Within HSE06 (relaxed in HSE06), N-doped amorphous In-Ga-O (one N_O, In:Ga = 3:1) (former O site (4 × In, originally 2.15, 2.16, 2.17, 2.21 Å), EF at CB edge, vs. 1/2 N₂ and 1/2 O₂) (remark: a learned potential made the glass; not checked against measurements, and a related check on crystals missed; one site in one model; includes a lasting rearrangement of the glass) is found to have a formation energy (charge +1) of 5.99 eV.

Within RPBE//rev-vdW-DF2, CCHC(C)O* on Ru(10-11) (remark: the same calculation in rev-vdW-DF2 missed its lab check) is found to have a formation energy (against CH4(g), H2O(g) and H2(g)) of 5.39 eV.

COOH adsorbed on Rh(111) already carrying 6.0 CO adsorbates per square nanometre (lateral cell area: 1.01 nm²) was studied in optB88-vdW//rev-vdW-DF2 (remark: the same calculation in rev-vdW-DF2 missed its lab check on clean surfaces), where its formation energy (against H2O(g), CH4(g) and H2(g)) equals 0.98 eV and its change in adsorption energy from the clean surface (positive if weaker) equals -0.11 eV.

Within HSE06 (relaxed in HSE06), an interstitial O₂ molecule in a-InGaZnO of composition In:Ga:Zn = 1:2:1 (EF = E_CBM, with respect to O₂(g), site bordering a void, geometry at charge 0: spin-triplet O₂, both O atoms without metal bonds) (remark: a learned potential made the glass; not checked against measurements, and a related check on crystals missed; without dispersion; one site in one model; includes a lasting rearrangement of the glass) is found to have a formation energy (charge -2) of -0.98 eV.

CHCHO* on W(110) was studied in r2SCAN+rVV10//rev-vdW-DF2 (remark: the same calculation in rev-vdW-DF2 missed its lab check), where its formation energy (against CH4(g), H2O(g) and H2(g)) equals 0.76 eV.

CNH on Si-terminated tetragonal MoSi₂(112) was studied in RPBE//rev-vdW-DF2 (remark: the same calculation in rev-vdW-DF2 missed its lab check), where its formation energy (against CH4(g), NH3(g) and H2(g)) equals 2.66 eV.

Within HSE06, N₂ as a molecular interstitial in an amorphous oxide with cation composition In:Ga = 2:1 (relative to N₂ in the gas phase, Fermi level at the CBM, averaged over positions next to voids) (remark: a learned potential made the glass; not checked against measurements; without dispersion) is found to have a formation energy (charge 0) of 1.86 eV.

CH adsorbed on Ir(111) precovered with 7.8 O per nm² (1.03 nm² cell) was studied in RPBE//rev-vdW-DF2 (remark: the same calculation in rev-vdW-DF2 missed its lab check on clean surfaces), where its formation energy (against CH4(g) and H2(g)) equals 1.81 eV and its change in adsorption energy from the clean surface (positive if weaker) equals 0.99 eV.